DFT results

Fe$_{2}$CoPt$_{3}$ in P2/m
functional: EAM (force field)
G$_{Hill}$: 59.91 GPa
E$_{Hill}$: 164.8 GPa
Poisson's ratio (Hill): 0.375
speed of sound (longitudinal, polycrystalline): 4.292 km/s
transverse sound velocity v$_{t}$ of the polycrystalline aggregate: 1.917 km/s
θ$_{D}$ from the mean sound velocity: 275.1 K

TiNbC$_{2}$ in P$\bar{6}$m2
functional: LDA
remark: without LO-TO splitting
maximum zone-center phonon frequency (no LO-TO splitting): 683 cm^-1

InGeAlTe3 in P3m1
functional: vdW-DF3-opt1
average DOS within approximately ±0.2 eV of the Fermi level: 0.259 states/eV per atom

CoNi$_{2}$In$_{2}$ in P3m1
functional: PBEsol
ΔE$_{f}$: 0.1 eV per atom